First-principles data

## Hf₈CN₅ (space group #8), neutral vacancy on the Hf sublattice (V_Hf) (site 6 of 8), 28-atom cell, from the pure elements
MS-B86bl results
remark: doubtful: it includes the strain energy of another functional's geometry
formation enthalpy: 2.28 eV

## Y3CuGeSe7 (space group P63), Sn substituting for Ge, 1 in 4
HSE06 results
calculated widest gap in the density of states around E_F: 2.050 eV
calculated electronic gap between occupied and empty levels: 2.050 eV